First-principles data

According to PBEsol, from the optical spectrum, rock-salt yttrium monotelluride (wavelength: 633, thickness: 10) has a plasma energy of the free electrons of 5.85 eV.
At the r2SCAN, from the optical spectrum level, LiPt2Ga4 (space group R-3m) shows a plasma energy of the free electrons of 7.84 eV.
At the r2SCAN, from the optical spectrum level, IrAl4 (space group C2/m) (wavelength: 633, thickness: 10) shows a plasma energy of the free electrons of 4.48 eV.
At the r2SCAN, from the optical spectrum level, Bi2GaS4 (space group P-4m2) shows a plasma energy of the free electrons of 4.58 eV.
According to r2SCAN, from the optical spectrum, TiW5Re4 (space group R-3m) has a plasma energy of the free electrons of 4.71 eV.
According to r2SCAN+rVV10, from the optical spectrum, NaMgPdAgSb2 (space group Pmm2) has a plasma energy of the free electrons of 5.09 eV.
According to r2SCAN, from the optical spectrum, Ba7Bi6InO21 (space group R-3) has a plasma energy of the free electrons of 2.75 eV.
At the r2SCAN, from the optical spectrum level, Na2Ca2Bi3 (space group I213) shows a plasma energy of the free electrons of 1.86 eV.
At the r2SCAN, from the optical spectrum level, Ca7LaPt2 (space group C2) shows a plasma energy of the free electrons of 1.99 eV.
At the r2SCAN, from the optical spectrum level, Li3BC2 (space group P-3m1) shows a plasma energy of the free electrons of 4.09 eV.
According to r2SCAN+rVV10, from the optical spectrum, IrPdPt (space group P-3m1) has a plasma energy of the free electrons of 7.05 eV.
At the r2SCAN, from the optical spectrum level, Ti3Cu2O (space group P4132) shows a plasma energy of the free electrons of 1.09 eV.
At the r2SCAN, from the optical spectrum level, NaTa2CN2 (space group P-3m1) shows a plasma energy of the free electrons of 3.85 eV.
According to r2SCAN+rVV10, from the optical spectrum, AsTe3 (space group R-3m) has a plasma energy of the free electrons of 10.63 eV.
According to PBEsol, from the optical spectrum, CaHf3S6 (space group C2/m) (wavelength: 633, thickness: 10) has a plasma energy of the free electrons of 3.86 eV.
According to r2SCAN, from the optical spectrum, LiTi2O4 spinel has a plasma energy of the free electrons of 2.18 eV.
According to r2SCAN, from the optical spectrum, CaYP2 (space group R-3m) has a plasma energy of the free electrons of 3.40 eV.
According to r2SCAN+rVV10, from the optical spectrum, ZnSc2Mo3N6 (space group P3m1) (wavelength: 633, thickness: 10) has a plasma energy of the free electrons of 2.77 eV.
According to r2SCAN, from the optical spectrum, titanium(III) oxyfluoride (TiOF) (space group P4/mmm) has a plasma energy of the free electrons of 4.89 eV.
According to r2SCAN, from the optical spectrum, La2Pd3Si5 (space group Ibam) has a plasma energy of the free electrons of 3.33 eV.
According to r2SCAN, from the optical spectrum, B2 MgTl (space group Pm-3m) has a plasma energy of the free electrons of 9.35 eV.
According to r2SCAN, from the optical spectrum, Ca5Sm2Rh (space group R-3m) has a plasma energy of the free electrons of 3.04 eV.
At the r2SCAN, from the optical spectrum level, BaSr2BiF4 (space group P4mm) shows a plasma energy of the free electrons of 3.46 eV.
According to r2SCAN, from the optical spectrum, Ga6N5 (space group P3m1) has a plasma energy of the free electrons of 3.56 eV.